Calculated properties

| compound | space group | system | theory | remark | result |
|---|---|---|---|---|---|
| the aqueous equilibrium [GaCl(H2O)5]²⁺ ⇌ [GaCl(OH)(H2O)4]⁺ + H⁺ | - | - | r2SCAN-D4/SMD//B3LYP-D4 with no outer waters and a literature proton hydration energy | the same calculation in ωB97M-V/SMD missed its lab check; the method's mean absolute error on like measurements is 4.0 log units | acid ionization constant (pK_a) at 25 °C -1.0 |
| O out-diffusion at the Co/Si-terminated CoSi(100) surface | - | O coverage 1.3 nm⁻², lowest-energy subsurface site (depth ≤ 2.15 Å) → lowest-energy adsorption site | r2SCAN+rVV10 + harmonic transition-state theory on rescaled rev-vdW-DF2 geometries and vibrations | not checked against measurements; the slab may have a lower magnetic state | log₁₀(k/s⁻¹) at 200 °C 8.9; log₁₀(k/s⁻¹) at 300 °C 9.7; log₁₀(k/s⁻¹) at 400 °C 10.2 |
| zinc-blende BP | F-43m, cubic | Si interstitial, charge state 0, 1×10²⁰ defects per cm³ | PBEsol (partly with r2SCAN force constants) + T-matrix and Boltzmann transport | the same calculation in r2SCAN missed its lab check; from a small supercell, whose images affect the defect strongly | phonon thermal conductivity at 300 K including only the defect's force-constant perturbation and not its mass 194 W/(m·K) |
| ZrO<sub>2</sub>(-111) (monoclinic, hydroxylated, bridging OH at 4.5 nm⁻²) | - | N atom (in C4H13N2OZr; bonded to 2 C and Zr) of the adsorbed product of the step O-Zr(NMe2)3* + H2O → O-Zr(NMe2)2(OH)* + HNMe2 (earlier: Zr(NMe2)4 binds at O-H and loses NMe2 as HNMe2), adsorption density 0.75 nm⁻² | r2SCAN on r2SCAN+rVV10 geometries | the product may have lower forms | Bader atomic charge q(N) in the electronic ground state -1.31 e; final-state partial charge on N from Bader analysis, including the charge of the core hole -1.22 e; Bader electrons gained by the adsorbate upon core-hole creation (overestimates the charge transfer) 0.22 |
| iron–germanium neutral-atom pair in isolation | - | lowest state found, impact parameter b = 0, vs. E<sub>cm</sub> | scalar-relativistic PBE0 | not checked against measurements | minimum interatomic separation R<sub>min</sub> in a collision at 1 eV 1.740 Å; minimum interatomic separation R<sub>min</sub> in a collision at 3 eV 1.649 Å; minimum interatomic separation R<sub>min</sub> in a collision at 10 eV 1.461 Å; minimum interatomic separation R<sub>min</sub> in a collision at 30 eV 1.246 Å; minimum interatomic separation R<sub>min</sub> in a collision at 100 eV 0.995 Å; minimum interatomic separation R<sub>min</sub> in a collision at 300 eV 0.771 Å |
| cleavage of hydrogen from surface-bound CH<sub>2</sub>CCH, with CHCCH and H both staying adsorbed, on RuAl(100) terminated by aluminum | - | - | rev-vdW-DF2 | - | d<sub>TS</sub>(C-H), breaking bond 1.59 Å; magnitude of the imaginary vibrational wavenumber at the saddle point, slab kept rigid 1264 cm-1; net Bader charge on the adsorbate in the activated complex -2.66 e; ZPVE correction to the forward barrier height -0.18 eV |
| SiH<sub>2</sub>Cl<sub>2</sub>(a) → SiHCl<sub>2</sub>(a) + H(a) on the Mo(110) facet | - | - | optB88-vdW//rev-vdW-DF2 | the same calculation in rev-vdW-DF2 missed its lab check; it probably has a faster way to split; further bonds break past the saddle | energy barrier for the surface reaction from the adsorbed initial state 0.02 eV; apparent activation barrier, referenced to the gas-phase reactant -2.41 eV |
| perovskite LaAlO3 | - | (111) film at +2% biaxial strain, space group R-3c, pseudocubic axes a ≤ b ≤ c, single domain at 0 K and fixed strain | DFT-LDA | not checked against measurements | effective dielectric constant perpendicular to the film plane over a ±1 MV/cm field range 27.7; P<sub>ind</sub> normal to the film (E = 1 MV/cm) 2.37 μC/cm²; electrostatic energy density stored at 1 MV/cm along the film normal 1.18 J/cm³ |
| In<sub>2</sub>O<sub>3</sub> (cubic, Ia-3) with 6.25% Ge occupancy of the In sublattice (1.9×10²¹ cm⁻³) | - | r2SCAN cell dimensions of the dopant-free crystal, periodic neutral dopants on 6-coordinate sites with O ligands, local point group -3, spin-orbit effects excluded | TASK on r2SCAN geometries | the same calculation in HSE06 missed its lab check; another form is close in energy, and other methods may prefer it | Fermi level position above the VBM 4.059 eV; increase in the optical gap ΔE<sub>g</sub>,opt 1.424 eV; optical effective mass of the conduction electrons 0.461 m₀; plasma energy E<sub>p</sub> without background dielectric screening 2.39 eV |
| gas-phase dissociative electron attachment e⁻ + GeMe(OH)3 → Ge(OH)3 + CH3⁻ | - | - | CCSD(T)//ωB97X-D3(BJ) | not checked against measurements | thermochemical reaction threshold ΔE(0 K) 3.51 eV |
| bare NiAl(110) | - | surface Al atom (bonded to 6 Ni and 3 Al, and to Cl of the adsorbate; 0.1 Å above the adsorbate-free surface's top heavy atom; one of 4 alike) beside intact adsorbed TiCl4, coverage 1.08 per nm² | r2SCAN ΔSCF on r2SCAN+rVV10 geometries | its lab check passed, but had no case like this | Al 2p3/2 core-level shift with respect to the substrate line 0.41 eV; initial-state part of BE(Al 2p3/2) − BE(substrate Al 2p3/2) 0.54 eV; core-hole screening contribution to the Al 2p3/2 BE shift relative to the substrate signal -0.13 eV |
| gaseous ReI | - | name: rhenium monoiodide | ωB97M-V//ωB97X-D3(BJ) | a ground state's spin is unsure | proportion of Re 6s character in the vertically ionised molecular orbital 37 %; proportion of I 5p character in the vertically ionised molecular orbital 36 %; proportion of Re 5d character in the vertically ionised molecular orbital 14 %; fraction of the orbital vacated by vertical ionization not spanned by the occupied free-atom shells 11 %; RMS radius of the orbital vacated by vertical ionization 2.2 Å |
| amorphous phase of In-Ga-Zn-O with 3:1:2 cation stoichiometry | - | O atom (neighbours Zn at 1.90 Å (which has 4 O), Zn at 1.92 Å (4 O), Zn at 1.93 Å (4 O), In at 2.25 Å (5 O); 2.66 Å from the defect) at interstitial H (charge -1; as H on metal; nearest metals In at 1.8 Å, Ga at 2.2 Å, Zn at 2.3 Å, In at 3.1 Å and In at 3.3 Å) | LAK on r2SCAN geometries | such values missed their lab check; a learned potential made the glass; usually not the lowest form at this charge | ¹⁷O quadrupole coupling constant (C_Q) 1.43 MHz; quadrupole asymmetry parameter η 0.32 |
| an isolated pair of neutral Xe and La atoms | - | lowest electronic state found, relative to the separate atoms | scalar-relativistic ωB97M-V | not checked against measurements | interaction energy ΔE<sub>int</sub> at 3.75 Å 0.012 eV |
| InGaZnO<sub>4</sub> in the amorphous phase | - | O atom (neighbours Ga at 1.85 Å (which has 4 O), In at 2.12 Å (5 O), In at 2.15 Å (5 O); 3.6 Å from the defect) at an O vacancy (charge 0; the missing O was bonded to 3 In and 1 Ga; nearest metals Ga at 1.4 Å, In at 1.9 Å, In at 2.2 Å, In at 2.6 Å and Ga at 3.4 Å), broadening = 1 eV, energy calibrated to expt. ZnO peak | r2SCAN with a full core hole | not checked against measurements; a learned potential made the glass | oxygen K-edge photoabsorption cross section at peak 1 of 2 0.99 Mb; O K-edge XAS peak cross-section (peak 2 of 2) 0.87 Mb |
| a Si dangling bond (backed by three Si) near the interface of Al-doped HfO2/SiO2 on Si(001) | - | 0.7 Å into the Si from interface 4, the lower (001) face of Si against SiO2 | HSE06 hybrid DFT | one site in one model; this method failed its lab check | Fermi energy relative to the Si VBM at which charge states 0 and -1 are equally stable 0.97 eV; distance of the (0/-1) trap level below E<sub>C</sub> of Si 0.16 eV; thermodynamic transition level ε(0/-1) relative to the valence band maximum of amorphous HfO<sub>2</sub> 4.53 eV; (0/-1) charge transition level below the CBM of amorphous HfO<sub>2</sub> 1.02 eV; thermodynamic transition level ε(0/-1) relative to the valence band maximum of amorphous SiO<sub>2</sub> 4.78 eV; (0/-1) charge transition level below the CBM of amorphous SiO<sub>2</sub> 2.69 eV |
| amorphous phase of In-Ga-Zn-O with 2:1:2 cation stoichiometry | - | Zn atom (neighbours O at 1.84, 1.93, 1.97 and 2.12 Å; nearest metal In at 2.85 Å; 3.42 Å from the defect) at interstitial H (charge +1; as a hydroxyl; nearest metals In at 2.5 Å, In at 2.7 Å, In at 2.8 Å, Zn at 2.8 Å and In at 2.9 Å) | LAK ΔSCF on r2SCAN geometries | not checked against measurements; a learned potential made the glass; includes a lasting rearrangement of the glass; without the cell's charged background, about 0.2 eV higher per unit of positive charge | Zn 2p core-level binding energy shift relative to the Zn average in the defect-free film -0.46 eV |
| Ge(111)-H surface | - | reaction SnH4(g) + H* → SnH3* + H2(g) (exchange with a surface group; the two bonds swap partners) at a surface Ge atom, periodic surface cell, 1.25 nm² | HSE06-D3(BJ)//r2SCAN+rVV10 | not checked against measurements | adsorption energy before reaction, E(adsorbed) − E(separated) -0.27 eV; reaction energy ΔE, separated reactants → separated products, at the most favorable site found -0.80 eV |
| krypton–iridium neutral-atom pair in isolation | - | state: lowest found, energy reference: free atoms | scalar-relativistic r2SCAN | not checked against measurements; lacks spin-orbit coupling, which matters here | interaction energy ΔE<sub>int</sub> at 1.1 Å 142.7 eV; interaction energy ΔE<sub>int</sub> at 1.2 Å 90.56 eV; interaction energy ΔE<sub>int</sub> at 1.3 Å 57.95 eV; interaction energy ΔE<sub>int</sub> at 1.4 Å 37.20 eV; interaction energy ΔE<sub>int</sub> at 1.5 Å 23.84 eV; interaction energy ΔE<sub>int</sub> at 1.6 Å 15.22 eV |
| solid Cu2(iPr-guan)2 | - | molecular crystal, space group C2221, 2 formula units per primitive cell | PBE0-D4//rev-vdW-DF2 | the same calculation in rev-vdW-DF2 missed its lab check on differences between like compounds; melting and decomposition are ignored; this method overstates metal-organics' vapor pressures, on average over tenfold | decadic logarithm of the saturation pressure p<sub>sat</sub> in Pa at 25 °C -1.6; decadic logarithm of the saturation pressure p<sub>sat</sub> in Pa at 100 °C 2.3; decadic logarithm of the saturation pressure p<sub>sat</sub> in Pa at 150 °C 4.0; decadic logarithm of the saturation pressure p<sub>sat</sub> in Pa at 200 °C 5.4; temperature at which the vapour pressure of the solid reaches 1 Torr 370 K |
| surface reaction AlClI<sub>3</sub>_ads → AlClI<sub>2</sub>_ads + I_ads on IrAl(110), Al/Ir termination | - | - | harmonic transition-state theory on rev-vdW-DF2 | this method missed its lab check on barriers; the saddle has no imaginary mode on a rigid slab; further bonds break past the saddle | log₁₀(k_−1/s⁻¹), reverse step, per site with θ = 1 for each reacting adsorbate, T = 300 °C 7.0 |
| a-Al<sub>2</sub>O<sub>3</sub> with an OH site density of 7.2 sites/nm² | - | reaction C5H9O2* + H* → tBuCOOH at a full inhibitor layer of pivalic acid (bound by tBuCOOH + OH* → C5H9O2* + H2O; 3.6 per nm²), simulation cell cross-section 1.11 nm² | transition-state theory on r2SCAN+rVV10 | this method missed its lab check on layers' densities and losses; one patch of a glass that a learned potential made; the loss may only thin the layer; the slab has a lower form | log10 of the net rate per site in s⁻¹ at 150 °C, ignoring competing reactions 0.2; log10 of the net rate per site in s⁻¹ at 250 °C, ignoring competing reactions 3.8; log10 of the net rate per site in s⁻¹ at 350 °C, ignoring competing reactions 6.0; log10 of the net rate per site in s⁻¹ at 450 °C, ignoring competing reactions 7.3 |
| non-crystalline Ga-Zn oxide of metal composition Ga:Zn = 1:2 | - | Ga atom (bonded to 4 O; 3.12 Å from the defect) at interstitial H (charge +1; as a hydroxyl; nearest metals Ga at 2.4 Å, Zn at 2.5 Å, Zn at 2.5 Å, Zn at 2.6 Å and Zn at 2.8 Å) | r2SCAN meta-GGA | such values missed their lab check; a learned potential made the glass; includes a lasting rearrangement of the glass | ⁷¹Ga quadrupolar coupling constant C_Q 13.0 MHz; quadrupole asymmetry parameter η 0.80 |
| surface reaction HI* + Cl* → HCl* + I* on the Co(0001) surface | - | - | harmonic transition-state theory on r2SCAN+rVV10//rev-vdW-DF2 | the same calculation in rev-vdW-DF2 missed its lab check on barriers | 200 °C forward rate constant per site at unit coverages, log10(k/s⁻¹) 11.7; 300 °C forward rate constant per site at unit coverages, log10(k/s⁻¹) 11.8; 400 °C forward rate constant per site at unit coverages, log10(k/s⁻¹) 11.9; log₁₀(k_−1/s⁻¹), reverse step, per site with θ = 1 for each reacting adsorbate, T = 300 °C 9.1 |
| the second intermediate in the aqueous cleavage of the Si-O bond of SiF3-OSi(OH)3 (a cluster model of SiO2) by two HF | - | 3 further explicit waters, etchant at 1 mol/L, its parts already together, associative path; at this point: adduct | B3LYP-D4/C-PCM | - | Si–O distance to the leaving group 1.830 Å |
| host O atom near the interface of a-SiO<sub>2</sub> on a-InGaZnO<sub>4</sub> | - | 1.3 Å into the amorphous InGaZnO4 from interface 1, total charge +1, reaction: O-H → H on another O, sought towards the channel's middle | HISS + transition-state theory with a kT/h prefactor | one path at one site in one model; may include a change elsewhere in the stack; not checked against measurements | log10 k<sub>f</sub> (k<sub>f</sub> in s⁻¹, ZPE-corrected) at 125 °C 3.8; log10 k<sub>f</sub> (k<sub>f</sub> in s⁻¹, ZPE-corrected) at 400 °C 7.7; log10(k<sub>rev</sub>/s⁻¹) with zero-point energy correction at 125 °C 5.3; log10(k<sub>rev</sub>/s⁻¹) with zero-point energy correction at 400 °C 8.7 |
| WF<sub>6</sub> on unpassivated In<sub>0.5</sub>Ga<sub>0.5</sub>As(110) | - | non-dissociative adsorption, θ = 0.69 nm⁻² | rev-vdW-DF2//r2SCAN+rVV10 | the same calculation in r2SCAN+rVV10 missed its lab check; the alloy is an ordered stand-in | E<sub>slab</sub>+ads − E<sub>slab</sub> − E<sub>ads</sub>,free -0.44 eV |
| SiMe3(NMe2) adsorbed on bare Ru(0001) | - | coverage 0.99 per nm², intact | rev-vdW-DF2 | - | shortest N-Ru bond length between adsorbate and surface 2.38 Å |
| gas-phase reaction ZnMeBr → ZnBr + Me | - | - | PBE0-D3(BJ) | the same calculation in ωB97M-V missed its lab check | BDE_298 298.0 kJ/mol; entropy of reaction at 298 K and 1 bar 150 J/(mol K) |
| SrPt3Al2 | P6/mmm | averaged over orientations, single crystal with fully diffuse surfaces | PBEsol + a Boltzmann size-effect model | not checked against measurements; its bulk resistivity comes from a calculation that missed its lab check; the lattice has imaginary phonons at 295 K in one or more functionals | electrical resistivity as a 5 nm thin film at 295 K 47.1 μΩ cm; electrical resistivity as a 10 nm thin film at 295 K 33.7 μΩ cm; electrical resistivity as a 20 nm thin film at 295 K 26.5 μΩ cm; electrical resistivity as a 50 nm thin film at 295 K 22.0 μΩ cm |
| Hf(OiPr)4 adsorbed on amorphous SiO2 with 4.1 Si-CH3 per nm² | - | non-dissociative adsorption, θ = 0.34 nm⁻² | HSE06-D3//r2SCAN+rVV10 | not checked against measurements; one small patch, and a learned potential made the glass; counts from the monomer, though the vapour can be largely dimers; at best metastable, as a reacted form is lower in r2SCAN+rVV10 | E<sub>slab</sub>+ads − E<sub>slab</sub> − E<sub>ads</sub>,free -1.05 eV |
| the aqueous cleavage of the Sn-O bond of Sn(OH)3-OSi(OH)3 (a cluster model of a silicate of Sn) by H2O2 (keeping its O-O bond) | - | 3 further explicit waters, etchant at 1 mol/L, a path on which the metal first binds the new group | ωB97M-V/SMD//B3LYP-D4 | this method missed its lab check; includes the metal's uptake of water; the metal may hold too few waters; forms with a further bridge, which can be much lower, were left out | Gibbs free energy of association of the separated reactants into the reactant complex at 25 °C -40.0 kJ/mol; ΔG<sub>TS1</sub> relative to the sum of the isolated reactants (Sn–O bond making, T = 25 °C) -14.8 kJ/mol; ΔG of the first intermediate (bond unbroken, new non-aqua ligand on the metal) vs. separated reactants at 25 °C -28.2 kJ/mol; relative Gibbs energy of TS2 (2 H transfers, 25 °C, separated reactants = 0) 1.1 kJ/mol; ΔG(separated reactants → Int2) at 25 °C, with the bond still intact and a new ligand other than water on the metal -11.4 kJ/mol; Gibbs energy ΔG of the Sn–O bond-breaking transition state TS3 at 25 °C referenced to infinitely separated reactants 12.6 kJ/mol |